At the PBE+D3(BJ) level, AgCuAu2Sn2 (Immm) (-1.5% uniaxial strain along [001]) shows a density of states within about 0.2 eV of the Fermi energy of 0.325 states/eV per atom.
According to PBE, alpha-quartz germanium dioxide has an energy relative to the P3121 phase of 0.00 meV atom⁻¹.
According to LDA, ZrMoSe<sub>3</sub>Te (P3m1) has a density of states within about 0.2 eV of the Fermi energy of 0.415 states/eV per atom.
At the PBE+D3(BJ) level, 1T-tantalum diselenide (P-3m1) (remark: without LO-TO splitting) shows a top zone-centre optical mode of 269 cm-1.
At the PBEsol level, Al<sub>3</sub>P<sub>2</sub>As (Imm2) (under uniaxial strain of -2.25% in the [001] direction) (remark: without LO-TO splitting) shows a top zone-centre optical mode of 435 cm-1.
At the PBEsol level, a 2D sheet of In<sub>2</sub>SbAsSe<sub>3</sub>Te<sub>3</sub> shows a calculated E<sub>g</sub> of 0.4 eV.
At the r2SCAN level, LaBiAl2O6 (I-42m) (+1.5% uniaxial strain along [100], other dimensions held) shows a mean nearest-neighbour (NN) spacing of 2.026 Å, a shortest La nearest-neighbour distance of 2.518 Å and a largest La–ligand distance in the first coordination shell of 2.877 Å.
At the PET-OMat-S (machine-learned potential) level, RuIrO<sub>3</sub> (R3c) (remark: doubtful: it relaxed to a cell whose proportions differ from the given one's by over 8%) shows a B<sub>0</sub> of 232 GPa.